Calculated properties

formula	symmetry	case	functional	result
Ta$_{4}$VGe$_{3}$(100) surface	I4/mcm, no. 140	slab thickness = 10.0 Å	r2SCAN	N(E) within ~0.2 eV of E$_{F}$ 0.699 states/eV per atom
Cs$_{2}$AlH$_{4}$F	P4/mmm, no. 123	-	PBEsol	C44 17.49 GPa; largest normal-mode wavenumber at the simulation cell's Brillouin-zone center 1491 cm-1; mixing energy relative to Cs$_{2}$AlF$_{5}$ and Cs$_{2}$AlH$_{5}$ in the P4/mmm structure 28.48 meV/atom; Poisson's ratio (Voigt–Reuss–Hill average) 0.225; isotropic aggregate V$_{P}$ 3.495 km s⁻¹; polycrystalline shear wave velocity 2.082 km s⁻¹